At the revPBE level, CoAg (P-6m2) (spins alternating (0001) planes) shows a net magnetic moment μ of 0.00 μB/atom.
According to DFT-PBE, CaVCl5 (C2/c, monoclinic) has a net magnetic moment μ of 0.29 μB/atom.
At the DFT (r2SCAN) level, LaCuCoGe2 (I-4m2, tetragonal) shows a net magnetic moment μ of 0.34 μB/atom.
At the DFT (r2SCAN) level, Cs4HgNi3F12 (R-3m, rhombohedral) shows a net magnetic moment μ of 0.30 μB/atom.
At the LAK level, TiAu2 (I4/mmm, tetragonal) shows a net magnetic moment μ of 0.16 μB/atom.
At the DFT (LDA) level, WReS4 (P-6m2) (at 6 GPa) shows a net magnetic moment μ of 0.00 μB/atom.
According to DFT (r2SCAN), TaNbMo2Co8 (P3m1, trigonal) (uniaxially strained by +1% along [1-100]) (remark: doubtful) has a net magnetic moment μ of 1.22 μB/atom.
At the DFT-PBEsol level, CrNbO4 (chromium niobate) (I-4m2, tetragonal) (under biaxial strain of +1% in the (001) plane) shows a net magnetic moment μ of 0.49 μB/atom.
At the PBE+rVV10L level, MnFeB8 (C2/m, monoclinic) (constrained to the MoFeB8 lattice) shows a net magnetic moment μ of 0.05 μB/atom.
According to PBE+U, jimboite (Mn3B2O6) has a net magnetic moment μ of 0.00 μB/atom.
According to DFT-PBE, YCrFe11 (Imm2, orthorhombic) has a net magnetic moment μ of 1.54 μB/atom.
According to PBE+U, LiCrAsO4 (Pnma, orthorhombic) has a net magnetic moment μ of 0.00 μB/atom.
According to DFT-PBEsol, Fe2CoAl (P4/mmm) (+4.5% shear strain between [110] and [001]) has a net magnetic moment μ of 1.37 μB/atom.
According to DFT-PBE, rock salt chromium nitride (remark: not the ground state) has a net magnetic moment μ of 1.23 μB/atom.
At the DFT-PBE level, Ti2Mo2CN3 (P3m1) (-1.5% uniaxial strain along [0001], other dimensions held) (remark: doubtful) shows a net magnetic moment μ of 0.15 μB/atom.
According to r2SCAN+rVV10, an ultrathin sheet of MnSb2F12 (uniaxial ΔL/L_0 = +0.75% along the in-plane direction orthogonal to a shortest lattice vector) has a net magnetic moment μ of 0.33 μB/atom.